1. polar orthorhombic (space group No. 29) ZrO2 co-substituted with Gd (6.25% of cation sites) and Sc (6.25% of cation sites) plus compensating O-site vacancies (3.12% of O sites), stress-free, one Zr28Gd2Sc2O62 SQS, monodomain, 1 = long axis, 3 = polarization direction with fluorite as the nonpolar reference: r2SCAN (remark: not checked against measurements; a more distorted form of the stress-free polar phase is lower) piezoelectric coefficient e33 -1.02 C/m², piezoelectric coefficient e31 -0.88 C/m², piezoelectric coefficient e32 -1.60 C/m², piezoelectric coefficient e15 -0.07 C/m², piezoelectric coefficient e24 0.72 C/m²